According to LAK, RbSn2Br5 (space group I4/mcm) has a ΔE_f of -1.16 eV/atom.